Crystal; Space group; Case; Theory; Frequency of the lowest Γ-point optical mode (negative values denote imaginary frequencies) [1/cm]
Au3Hf2Mg; P4/mmm; at 7.5 gigapascals; DFT (PBEsol); 61.53
Mo3TiSe2Te6; P3m1; uniaxial strain ∥ [1-100]: -2%; rVV10; 13.14
YMn2Sn2; I4/mmm; on the lattice of YMn2Ge2; DFT (PBEsol); 77.56
VNb2Ta2N5; P3m1; -; DFT (PBEsol); 93.18